Computed values

Compound & Symmetry & System & Theory & Remark & Result \\
\hline
ordered Ba₂.₅Sr₀.₅Zn & I4/mmm & - & HSE06 hybrid DFT & - & formation energy from the elements -0.08 eV atom⁻¹ \\
Sr2LaTaSe6 & R-3 & - & r2SCAN meta-GGA & without LO-TO splitting & highest optical phonon frequency at Γ 241 cm⁻¹ \\
Al₂In₂BiAsSb₂ & Fmm2 & - & MACE-MPA-0 (machine-learned potential) & - & formation energy from the elements -0.12 eV atom⁻¹ \\
Ge3Si2C & P3m1 & -1% biaxial strain in the (10-10) plane & r2SCAN meta-GGA & - & mean atomic volume 17.9 Å^3/atom \\